Computed values

When the (010) surface of IrTe2 [C2/m] (6.0 Å film) is calculated with RPBE, the electronic DOS in a window of about ±0.2 eV centered on the Fermi energy is 0.596 states/eV per atom.
We ran PW91 on a nanosheet of Ga₆Te₃SeS₂ (remark: doubtful) and found that its electron affinity (EA) is 4.07 eV.